Crystal & System & Functional & Remark & Result \\
\hline
B1 MgO & v_{Mg}–B_{Mg} center, charge 0, spin 1/2, about Cs symmetry, nucleus: Mg with 6 O at 2.00 to 2.23 Å, 2.23 Å from the atom with the most spin & r²SCAN on HSE06 geometries & HSE06, which gave the structure, may spread the hole too far & quadrupole coupling eQVzz/h of ²⁵Mg 3.81 MHz; net spin on the atom (in its Voronoi cell) 0.004 electrons \\
wurtzite AlN & Mg_{Al}–Mg_{Al} center, charge +1, spin 3/2, about C1 symmetry, nucleus: Mg with 4 N at 1.97 to 2.12 Å, part of the defect, 2.09 Å from the atom with the most spin & HSE06 & - & quadrupole coupling eQVzz/h of ²⁵Mg -17.6 MHz; field-gradient asymmetry η 0.34; net spin on the atom (in its Voronoi cell) 0.045 electrons; net s spin on the atom (in its PAW sphere) -0.008 electrons; net p spin on the atom (in its PAW sphere) 0.018 electrons; net d spin on the atom (in its PAW sphere) 0.011 electrons \\